Simulation summary

A surface O atom (bonded to Hf, and to Mo of the adsorbate; accepting an H bond from O; level with the adsorbate-free surface's top heavy atom) beside reacted MoOCl4 (split into Cl3MoO (on O) and Cl (on Hf)) on amorphous HfO2 with 6.7 OH groups/nm² (adsorbed at a surface density of 0.84 × 10¹⁴ per cm²) was studied in HSE06 ΔSCF on r²SCAN+rVV10 geometries (remark: its lab check passed, but had no case like this; one small patch, and a learned potential made the glass; other products may be lower), where its O 1s XPS binding energy referred to the vacuum level of the surface before adsorption and calibrated to a single measured peak equals 535.48 eV and its O 1s chemical shift referenced to the substrate's own O 1s line equals 1.13 eV.